Calculated properties

[r²SCAN] Ta3Mo3CN5 (space group P2): crystallographic density D_x = 12.04 g/cm^3, avg. NN distance r_NN = 2.192 Å, unit cell dimension a = 4.082 Å, length of lattice vector b = 5.037 Å, cell parameter along the c axis = 6.405 Å, interaxial angle β in the conventional cell = 107.1 deg
[HSE06+D3] monoclinic Ca4SO3Cl4 (space group C2): crystallographic density D_x = 2.449 g/cm^3, avg. NN distance r_NN = 2.210 Å, unit cell dimension a = 18.81 Å, length of lattice vector b = 4.364 Å, cell parameter along the c axis = 6.680 Å, interaxial angle β in the conventional cell = 109.0 deg
[r2SCAN+D3(BJ)] Nb9Te4Se2 (space group C2/m): crystallographic density D_x = 7.795 g/cm^3, avg. NN distance r_NN = 2.747 Å, unit cell dimension a = 14.68 Å, length of lattice vector b = 4.887 Å, cell parameter along the c axis = 11.53 Å, interaxial angle β in the conventional cell = 129.2 deg
[r²SCAN] Ti3Rh3Pt3Cu2Pd (space group P-1): crystallographic density D_x = 12.50 g/cm^3, avg. NN distance r_NN = 2.624 Å, unit cell dimension a = 5.323 Å, length of lattice vector b = 5.417 Å, cell parameter along the c axis = 6.637 Å, mean nearest-neighbour (NN) distance of palladium for a coordination number of 12 = 2.725 Å
[GGA-PBEsol] monoclinic Hg3ZnGe2Te8 (space group C2): crystallographic density D_x = 6.997 g/cm^3, avg. NN distance r_NN = 2.665 Å, unit cell dimension a = 8.494 Å, length of lattice vector b = 12.05 Å, cell parameter along the c axis = 8.504 Å, interaxial angle β in the conventional cell = 90.08 deg
[r²SCAN] monoclinic CoRu5Ta4 (space group C2/m): crystallographic density D_x = 14.25 g/cm^3, avg. NN distance r_NN = 2.609 Å, unit cell dimension a = 14.21 Å, length of lattice vector b = 4.200 Å, cell parameter along the c axis = 5.358 Å, interaxial angle β in the conventional cell = 110.1 deg
[r²SCAN] orthorhombic Ni2Co4Nb5Ti (space group Imm2): crystallographic density D_x = 8.676 g/cm^3, avg. NN distance r_NN = 2.499 Å, unit cell dimension a = 4.196 Å, length of lattice vector b = 12.01 Å, cell parameter along the c axis = 6.577 Å, mean nearest-neighbour (NN) distance of cobalt for a coordination number of 13 = 2.732 Å
[HSE06+D3] monoclinic Ga4InAlSeS5 (space group Cm): crystallographic density D_x = 3.892 g/cm^3, avg. NN distance r_NN = 2.341 Å, unit cell dimension a = 19.01 Å, length of lattice vector b = 3.662 Å, cell parameter along the c axis = 9.128 Å, interaxial angle β in the conventional cell = 117.6 deg
[r²SCAN] orthorhombic ordered Zr3Se0.5S1.5 (space group Amm2): crystallographic density D_x = 5.932 g/cm^3, avg. NN distance r_NN = 2.656 Å, unit cell dimension a = 5.058 Å, length of lattice vector b = 5.063 Å, cell parameter along the c axis = 15.79 Å, mean nearest-neighbour (NN) distance of selenium for a coordination number of 5 = 2.739 Å
[r²SCAN] triclinic Cu2Ni2Co3Ru (space group P-1): crystallographic density D_x = 9.405 g/cm^3, avg. NN distance r_NN = 2.512 Å, unit cell dimension a = 5.025 Å, length of lattice vector b = 5.061 Å, cell parameter along the c axis = 5.066 Å, mean nearest-neighbour (NN) distance of nickel for a coordination number of 12 = 2.536 Å
[r²SCAN] tetragonal GaCdZn2Rh8Sc4 (space group I4/mmm): crystallographic density D_x = 8.965 g/cm^3, avg. NN distance r_NN = 2.677 Å, unit cell dimension a = 6.254 Å, cell parameter along the c axis = 12.46 Å, mean nearest-neighbour (NN) distance of gallium for a coordination number of 8 = 2.655 Å, mean nearest-neighbour (NN) distance of cadmium for a coordination number of 8 = 2.783 Å
[HSE] AlGa3Se6 (space group Cm): crystallographic density D_x = 4.154 g/cm^3, avg. NN distance r_NN = 2.381 Å, unit cell dimension a = 13.22 Å, length of lattice vector b = 7.142 Å, cell parameter along the c axis = 7.108 Å, interaxial angle β in the conventional cell = 122.2 deg
[r²SCAN] cubic Al6Mn2YLa (space group Fm-3m): crystallographic density D_x = 4.371 g/cm^3, avg. NN distance r_NN = 2.470 Å, unit cell dimension a = 9.122 Å, mean nearest-neighbour (NN) distance of lanthanum for a coordination number of 12 = 3.225 Å, mean nearest-neighbour (NN) distance of yttrium for a coordination number of 12 = 3.225 Å
[GGA-PBEsol] ZnIn2Se2S2 (space group Cmm2): crystallographic density D_x = 4.913 g/cm^3, avg. NN distance r_NN = 2.415 Å, unit cell dimension a = 7.878 Å, length of lattice vector b = 8.104 Å, cell parameter along the c axis = 5.475 Å, mean nearest-neighbour (NN) distance of selenium for a coordination number of 3 = 2.549 Å
[HSE] orthorhombic Be8S7O (space group Imm2): crystallographic density D_x = 2.351 g/cm^3, avg. NN distance r_NN = 1.950 Å, unit cell dimension a = 6.710 Å, length of lattice vector b = 8.253 Å, cell parameter along the c axis = 7.974 Å, mean nearest-neighbour (NN) distance of oxygen for a coordination number of 4 = 1.772 Å
[HSE] triclinic Pb2NaLiBr4Cl2 (space group P1): crystallographic density D_x = 4.500 g/cm^3, avg. NN distance r_NN = 2.720 Å, unit cell dimension a = 7.350 Å, length of lattice vector b = 7.320 Å, cell parameter along the c axis = 7.791 Å, mean nearest-neighbour (NN) distance of chlorine for a coordination number of 4 = 2.900 Å